DFT results

SiMe4 adsorbed on α-cristobalite SiO2(101) with 4.9 single silanols per nm², coverage 0.61 per nm², intact by r²SCAN+rVV10 -> minimum nonbonded C(ads)···H(surf) distance 2.43 Å, largest change in Si-C bond length on adsorption 0.011 Å
S-doped Σ5 (210)[001] symmetric tilt grain boundary of bcc Mo, one solute atom per 0.89 nm² by r²SCAN (remark: not checked against measurements) -> E_seg^FS (substitutional site in bulk Mo → as-cleaved surface site, negative = bound) -4.47 eV
O vacancy in the near-interface region of crystalline monoclinic HfO2(001) on amorphous SiO2, 0.2 Å into the monoclinic HfO2 from interface 1, total charge +1, reaction: H in the O vacancy → the vacancy + H on a nearby anion by HISS + transition-state theory with a kT/h prefactor (remark: one path at one site in one model; a route with other bond changes is lower; an end point may not be fully relaxed; not checked against measurements) -> common logarithm of the zero-point-corrected back-reaction rate in s⁻¹ at 125 °C 5.6, common logarithm of the zero-point-corrected back-reaction rate in s⁻¹ at 400 °C 8.8
a-InGaZnO4 obtained at a quenching rate of 270 K ps⁻¹, O atom (bonded to 1 In, 1 Ga and 1 Zn; 2.79 Å from the defect) at interstitial H (charge -1; as H on metal; nearest metals Zn at 1.6 Å, In at 2.1 Å, Ga at 2.3 Å, Ga at 2.9 Å and Ga at 3.0 Å) by HSE06 on r²SCAN geometries (remark: such values missed their lab check; a learned potential made the glass; usually not the lowest form at this charge) -> ¹⁷O NMR quadrupolar coupling parameter C_Q 3.96 MHz